Computed values

We ran GGA-PBEsol on CuGaSTe (R3m, No. 160) (uniaxial [0001] strain of -2%) and found that its softest optical mode frequency at q = 0 (negative if unstable) is 42.08 cm⁻¹.
We ran PET-OMat-S (machine-learned potential) on TaPtNi2Si4 (Pm, No. 6) and found that its softest optical mode frequency at q = 0 (negative if unstable) is 82.07 cm⁻¹.
When Al2Cu (P-3m1, No. 164) ((11-20) in-plane biaxial strain of +4.5%) is calculated with PET-OMat-S (machine-learned potential), the softest optical mode frequency at q = 0 (negative if unstable) is 125.6 cm⁻¹.
We ran PET-MAD-S 1.6 (machine-learned potential) on CsCdI2Br (Pmmm, No. 47) (uniaxial [010] strain of +1.2%) and found that its softest optical mode frequency at q = 0 (negative if unstable) is 26.57 cm⁻¹.
When CrFeCoCd (F-43m, No. 216) is calculated with PET-OMat-S (machine-learned potential), the softest optical mode frequency at q = 0 (negative if unstable) is 120.8 cm⁻¹.
We ran PET-OMat-S (machine-learned potential) on MgSn3O4 (Pm, No. 6) and found that its softest optical mode frequency at q = 0 (negative if unstable) is 38.89 cm⁻¹.
When bct elemental silicon (I4/mmm, No. 139) is calculated with SevenNet-0 (machine-learned potential), the softest optical mode frequency at q = 0 (negative if unstable) is 186.3 cm⁻¹.
We ran GGA-PBE on MgZnO2 (P3m1, No. 156) (uniaxial [0001] strain of +1.6%) and found that its softest optical mode frequency at q = 0 (negative if unstable) is 127.5 cm⁻¹ and its average ε_∞ is 3.771.
When Al5PAs4 (R3m, No. 160) is calculated with PET-OMat-S (machine-learned potential), the softest optical mode frequency at q = 0 (negative if unstable) is 52.97 cm⁻¹.
We ran GGA-PBE on half-Heusler HfPtGe (F-43m, No. 216) and found that its softest optical mode frequency at q = 0 (negative if unstable) is 167.0 cm⁻¹.
When K4PBr (R-3m) is calculated with PET-OMAD-S (machine-learned potential), the softest optical mode frequency at q = 0 (negative if unstable) is 50.81 cm⁻¹.
When a two-dimensional (2D) nanosheet of molybdenum(IV) sulfide (MoS2) (in-plane uniaxial ε = -0.8%, ⊥ shortest lattice translation) is calculated with PET-OMAD-S (machine-learned potential), the softest optical mode frequency at q = 0 (negative if unstable) is 265.0 cm⁻¹.
When L1₂-ordered Pt3Ag is calculated with GGA-PBEsol, the softest optical mode frequency at q = 0 (negative if unstable) is 125.2 cm⁻¹.
We ran LDA on MgBe2P2 (P-3m1, No. 164) and found that its softest optical mode frequency at q = 0 (negative if unstable) is 162.7 cm⁻¹, its average ε_∞ is 9.692, its static refractive index n(0) averaged over directions is 3.113 and its birefringence (n_e − n_o) is 0.050.
We ran GGA-PBEsol on GeSi2 (P3m1, No. 156) and found that its softest optical mode frequency at q = 0 (negative if unstable) is 71.84 cm⁻¹.
When CrWN2 (P-3m1, No. 164) is calculated with PET-OMat-S (machine-learned potential), the softest optical mode frequency at q = 0 (negative if unstable) is -127.6 cm⁻¹.